First-principles data

KRbAsH [Cm] by r²SCAN+rVV10 → principal component of the electric field gradient at the hydrogen site 1.53 ×10²¹ V/m², H-site field-gradient asymmetry parameter 0.11, abs(C<sub>Q</sub>) for H 0.106 MHz, max. NQR freq. (H) 0.082 MHz